r2SCAN meta-GGA run on copper hafnium oxide (CuHf2O5) [P2_12_12_1, #19] finished: volume = 12.1 Å³/atom
r2SCAN meta-GGA run on barium molybdenum arsenide (Ba3Mo2As4) [Cmcm, #63] finished: volume = 29.1 Å³/atom
r2SCAN+DMFT at 600 K with a fixed double counting, paramagnetic run on titanium chromium manganese carbide (TiCrMnC) [P4/nmm, #129], double counting: fixed, bands: r2scan, kelvin: 600 finished: paramagnet's gap by DMFT = 0.0 eV, mass enhancement by DMFT = 1.38, electronic heat capacity coefficient γ by DMFT, per formula unit = 9.0 mJ/(mol K²), paramagnet's largest lasting local moment along one axis by DMFT = 0.40 μB, largest instantaneous local moment along one axis by DMFT = 1.97 μB
r2SCAN meta-GGA run on yttrium zirconium selenide (YZr2Se) [P4/nmm, #129] finished: magnetic moment = 0.00 μB/atom
r2SCAN+U run on BaNi2SiO6 [P2/c, #13] finished: calculated band gap = 0.00 eV
r2SCAN+U run on titanium vanadium oxide (TiV2O6) [Fdd2, #43] finished: shear modulus = 68 GPa, Young's modulus = 180 GPa
r2SCAN meta-GGA run on kesterite Ag2ZnSiS4 finished: density = 4.37 g/cm³, energy above competing phases = -16 meV/atom, cohesive energy = 3.58 eV/atom [experiment: Ag2ZnSiS4 (monoclinic, Pc): density = 4.366 g/cm³ (calculated from X-ray cell)]
r2SCAN meta-GGA run on Mg2SiO4 (dimagnesium silicate) [Cmmm, #65] finished: calculated least direct gap = 6.02 eV [experiment: Mg2SiO4 (forsterite, Pnma): band gap = 8.7 eV (300 K, normal-incidence specular reflectance)]